{"compound": "C", "space_group": "Fd-3m", "system": "N on C's site next to Sn on C's site, charge 0, Cs symmetry", "method": "HSE06 at r2SCAN's lattice", "mean N–C distance (defect N to 2 C neighbours) [Å]": 1.405}
{"compound": "α-cristobalite SiO2(101) with 4.9 single silanols per nm²", "system": "band of the O-H stretch of weakly hydrogen-bonded OH bonded to Al and Si (one mode per cell) at the reacting site before the step Al-O-H* + HfCl4 → Al-O-HfCl3* + HCl (earlier: AlMe3 monomer binds at O-H and loses Me as CH4, then H2O replaces the grafted group's Me with OH, releasing CH4 (twice)), 1.6 nm² cell", "method": "PBEsol", "remark": "not checked against measurements", "absolute IR intensity A per cell (E-field perpendicular to the surface) [km/mol]": 0.0}
{"compound": "CH3C(CH)N adsorbed on the Al/Cu-terminated (101) surface of θ-CuAl2", "method": "RPBE//rev-vdW-DF2", "remark": "the same calculation in rev-vdW-DF2 missed its lab check; the surface itself rearranges", "formation energy (gas-phase references: CH4, NH3, H2) [eV]": 4.00}
{"compound": "(Zn, Ta) co-doped anatase TiO2 (4 Zn_Ti + 8 Ta_Ti in 12 f.u.)", "system": "lowest-energy arrangement identified, zero stress, space group P-1", "method": "r2SCAN+rVV10", "remark": "not checked against measurements", "mean tantalum–ligand distance [Å]": 1.970, "shortest nearest-neighbour bond length at Ta sites [Å]": 1.853, "effective coordination number of Ta": 5.7, "largest tantalum shift from the ideal position [Å]": 0.10, "mean zinc–ligand distance [Å]": 2.067, "shortest nearest-neighbour bond length at Zn sites [Å]": 1.953}
{"compound": "hexagonal lanthana", "system": "Co substituting for La (Co_La)", "method": "r2SCAN", "nearest-neighbor Co-O distance (charge state -3) [Å]": 1.85, "off-center distance of the Co dopant, charge state -3 [Å]": 1.18}
{"compound": "antipolar o-HfO2 (100) film (Pbca, freestanding, 2 cation layers thick)", "system": "clean slab, indexed to a 10.0 × 5.2 × 5.0 Å bulk cell", "method": "HSE06 on r2SCAN+rVV10 geometries", "remark": "not checked against measurements; it may have no barrier to the lower form; only metastable", "surface energy per unit area (mean of both faces) [J/m^2]": 1.78, "relative energy ΔE referenced to monoclinic P21/c bulk [meV per cation]": 1517.2, "magnitude of the vacuum potential step across the slab [eV]": 0.00}
{"compound": "monoclinic ZrO2", "space_group": "P21/c", "system": "Ca on Zr's site next to a vacancy of O, charge +1, spin 1/2, on the O site with 3 Zr at a mean 2.09 Å, about C1 symmetry, nucleus: O with 4 Zr at 2.15 to 2.27 Å, 2.73 Å from the atom with the most spin", "method": "HSE06", "remark": "this charge is never the stable one", "¹⁷O A-tensor eigenvalue of smallest magnitude [MHz]": -0.50, "oxygen-17 hyperfine interaction tensor eigenvalue with the middle absolute value [MHz]": -0.59, "oxygen-17 hyperfine interaction tensor eigenvalue farthest from zero [MHz]": -11.9, "core-polarization contribution to the ¹⁷O isotropic hyperfine coupling constant [MHz]": 2.88}
{"compound": "SiH3Cl* scission to SiH2Cl* + H* over Ni-terminated δ-phase Ni2Si (100) (lattice axes b < a < c) carrying 5.7 preadsorbed CO per nm²", "system": "in-plane cell area 1.05 nm²", "method": "harmonic transition-state theory on r2SCAN+rVV10//rev-vdW-DF2", "remark": "the same calculation in rev-vdW-DF2 missed its lab check on clean surfaces' barriers; the layer rearranges into a higher form than its reference, and a lower one may exist; it may split as it lands", "log10 kf(200 °C) in s⁻¹": 13.0, "log10 kf(300 °C) in s⁻¹": 13.0, "log10 kf(400 °C) in s⁻¹": 13.1}
{"compound": "SiGe (F-43m) with O on 6.25% of the Si sites (1.5×10²¹ cm⁻³)", "system": "ordered alloy, periodic array of neutral dopants, at the undoped r2SCAN lattice, site symmetry mm2, no spin-orbit coupling", "method": "LAK on r2SCAN geometries", "remark": "not checked against measurements; the host is distorted throughout the cell; another form is close in energy, and other methods may prefer it; other states lie between the host-like edges", "calculated ΔEg on doping (host-like band edges) [eV]": 0.477}
{"compound": "Al2O3 on 4H-SiC(0001)", "system": "O vacancy (charge 0; 2.1 Å into the amorphous Al2O3 from the interface at the C face (000-1) of 4H-SiC; nearest its centre are Al at 1.5 Å, Al at 1.7 Å and O at 2.0 Å) in a stack", "method": "PBEsol on HSE06 geometries", "remark": "atoms' shifts narrowly missed their lab check; one small model of the interface", "initial-state contribution to the defect-induced Al 2p binding-energy shift of an atom 1.5 Å from the defect's center [eV]": -0.17, "initial-state contribution to the defect-induced Al 2p binding-energy shift of an atom 1.7 Å from the defect's center [eV]": -0.04, "initial-state contribution to the defect-induced O 1s binding-energy shift of an atom 2.0 Å from the defect's center [eV]": 1.15, "initial-state contribution to the defect-induced Al 2p binding-energy shift of an atom 2.1 Å from the defect's center [eV]": 0.50, "initial-state contribution to the defect-induced O 1s binding-energy shift of an atom 2.3 Å from the defect's center [eV]": 0.15, "initial-state contribution to the defect-induced O 1s binding-energy shift of an atom 2.5 Å from the defect's center [eV]": 0.14}
{"compound": "AlH3(N(CH3)3) adsorbed on Al-terminated Al3Ti(110) precovered with 3.6 CH3CH(CH3)O per nm²", "system": "in-plane cell area 1.4 nm²", "method": "rev-vdW-DF2", "remark": "this method missed its lab check on clean surfaces; the layer rearranges into a higher form than its reference, and a lower one may exist", "adsorption energy (negative values indicate binding) [eV]": -0.79, "change in E_ads with respect to the pristine surface (positive = less strongly bound) [eV]": 0.67}
{"compound": "rhenium", "space_group": "P63/mmc, no. 194", "system": "free-standing (10-11) nanofilm (thickness 1.9 nm), 18-atomic-layer slab, Re termination on both sides, each cut 0.35 Å above the adjacent layer, 300 K, current ∥ [1-210]", "method": "PBEsol on rescaled r2SCAN geometries", "remark": "not checked against measurements", "ballistic conductance per unit width [G₀/nm]": 23.9, "ballistic Landauer conductance per cross-sectional area G/A [×10¹⁵ S/m²]": 0.981, "per-area ballistic conductance ratio (G/A)/(G/A)_bulk": 0.848, "CRTA conductivity divided by the bulk value at identical τ": 0.634}